crystal  space group  case  theory  ionization energy [eV]
Cl1 In1(001) surface  #63  15.8 Å film  HSE06@PBE  5.31